{"compound": "tetragonal LaOCl", "space_group": "P4/nmm", "system": "-1.5% biaxial strain in the (001) plane", "method": "PBEsol", "calculated E_gap [eV]": 3.86}